Simulation summary

crystal & space group & functional & remark & ω$_{max}$(Γ) [cm⁻¹] \\
\hline
MgVN2 & R-3m & PET-OMAD-S (machine-learned potential) & without LO-TO splitting & 729 \\